Computed values

formula, space group, case, method, remark, result
"Cd-doped SiGe (F-43m, 6.25% of Ge sites substituted, 1.5×10²¹ cm⁻³)", -, "non-SOC calculation, ordered alloy host at its undoped r2SCAN lattice constants, periodic neutral impurity array", HSE06 on r2SCAN geometries, not checked against measurements, CBM-referenced L-valley energy of the dopant-free host 0.426 eV
α-cristobalite SiO2(101) with 4.9 single silanols per nm², -, "reaction O-B(OMe)2* + H2O → O-B(OH)(OMe)* + MeOH (co-reactant's ligand exchange; following O-H* + B(OMe)3 → O-B(OMe)2* + MeOH; the grafted B is bonded to one O of the surface), 1.63 nm² cell", r2SCAN+rVV10, -, "saddle-point distance R(B···O) of the bond formed in the reaction 1.52 Å; H-O distance at the transition state (a bond that the reaction forms, shorter of two) 1.16 Å; H-O distance at the transition state (a bond that the reaction forms, longer of two) 1.27 Å; transition-state O-H bond length, shorter of the two bonds broken 1.15 Å; interatomic O-H distance at the TS for the longer of two bonds that break 1.28 Å; TS bond length of the scissile B-O bond 1.60 Å"
conversion of adsorbed RuCl₄ and adsorbed AlH₂ into adsorbed AlH₂Cl and adsorbed RuCl₃ on Al/Ru-terminated RuAl(110), -, -, r2SCAN+rVV10//rev-vdW-DF2, the same calculation in rev-vdW-DF2 missed its lab check; the slab's lower magnetic state isn't used; further bonds break past the saddle, activation energy relative to the separately adsorbed reactants 0.81 eV
clean Pd(111) surface, -, "C atom (bonded to O and Mo, and to Pd of the surface; one of 2 alike) of intact adsorbed Mo(CO)6, adsorbed at a surface density of 0.95 × 10¹⁴ per cm²", PBEsol ΔSCF on r2SCAN+rVV10 geometries, "its lab check passed, but had no case like this; at best metastable, as a reacted form is lower", "C 1s core-level binding energy (CLBE, Fermi-level reference, aligned to one measured peak) 285.81 eV"
the reaction AlH(CH3)2* → Al(CH3)2* + H* on Al/Ni-terminated NiAl(110) precovered with 2.4 (Cp) per nm², -, 1.64 nm² cell, r2SCAN+rVV10//rev-vdW-DF2, "the same calculation in rev-vdW-DF2 missed its lab check on clean surfaces' barriers; the layer rearranges into a higher form than its reference, and a lower one may exist; the search may have missed a lower arrangement of the layer", "intrinsic activation energy of the surface step, from the adsorbed reactant 0.11 eV; E_a,rev (from separately adsorbed products) 0.31 eV"
amorphous Ga-Zn-O with Ga:Zn = 5:1, -, "Ga atom (bonded to 4 O; 2.44 Å from the defect) at interstitial H (charge +1; as a hydroxyl; nearest metals Ga at 2.4 Å, Ga at 2.4 Å, Ga at 2.5 Å, Ga at 2.9 Å and Zn at 3.1 Å)", HSE06 on r2SCAN geometries, such values missed their lab check; a learned potential made the glass, C_Q(⁷¹Ga) -37.7 MHz
P-4m2 phase of GaAlAs₂ in which magnesium substitutes for 12.5% of the aluminum atoms (1.4×10²¹ dopants per cm³), -, "ordered alloy, neutral dopants in a periodic supercell, undoped r2SCAN lattice parameters, -42m site symmetry", DFT (r2SCAN), not checked against measurements, interatomic distance from Mg averaged over its first nearest neighbors (1NN) 2.544 Å; Mg displacement from the substitutional site 0.00 Å; mean radius R_1 of the replaced atom's first coordination shell in the dopant-free host 2.454 Å
rhombohedral bismuth telluride, -, Pt-for-Bi substitution, r2SCAN+rVV10, -, "net atomic charge of Pt from Bader analysis, defect charge state +1 -0.27 e; net atomic charge of Pt from Bader analysis, defect charge state 0 -0.26 e; net atomic charge of Pt from Bader analysis, defect charge state -1 -0.33 e"
pseudomorphic Al₀.₂₅Ga₀.₇₅N/GaN(0001), -, N atom (bonded to 1 Al at 1.90 Å and 3 Ga at 1.95 to 2.00 Å; 3.1 Å from the defect's centre; 1.6 Å into the Al0.25Ga0.75N from the interface at the N face (000-1) of GaN) at an N vacancy (charge 0; spin moment 1 μB; 1.6 Å into the Al0.25Ga0.75N from the interface at the N face (000-1) of GaN) in a stack, PBEsol ΔSCF on HSE06 geometries, atoms' shifts narrowly missed their lab check; one small model of the interface; the alloy is an ordered stand-in; the mean of any spin-split line; includes this model's interface dipole, N 1s BE shift (reference: mean line position inside defect-free GaN) -0.14 eV
SiI₂* → SiI* + I* on Si-terminated NbSi₂(10-12) with 15.6 Si/nm² preadsorbed, -, 1.53 nm² of surface per periodic cell, rev-vdW-DF2, this method missed its lab check on clean surfaces' barriers; the layer has a lower arrangement that the search missed; the surface itself rearranges; the layer is metastable; the clean surface's value is doubtful, "ΔΔE_TS (covered − clean, each vs. gas phase) -0.11 eV"
polar orthorhombic hafnium oxide, "Pca2₁, orthorhombic", "Y–Al complex (Y(Hf)–Al(Hf)), energetically preferred configuration in each charge state", DFT (r2SCAN), its two charges lie on unlike sites or axes; not checked against measurements, "(0/2−) level relative to the valence band maximum 0.60 eV; pressure coefficient of ε(0/-2) − E_V -6 meV/GPa; pressure dependence of the (0/-2) level depth below E_C, d(E_C − E_T)/dP 17 meV/GPa"
interstitial O near the interface of amorphous HfO2 on amorphous In2O3, -, "1.1 Å into the amorphous In2O3 from interface 2, bonded to 2 In + 1 O at charge +2, bonded to 1 Hf + 3 In at charge -2", HISS, one site in one model; one charge is only metastable; the glass itself may hold the carrier; includes a wider rearrangement of the stack; the defect moves or rebonds away from this site; not converged with the cell's size; the same calculation in HSE06 missed its lab check, thermodynamic charge-state transition energy (0/-1) measured from the valence band top of amorphous In₂O₃ 3.09 eV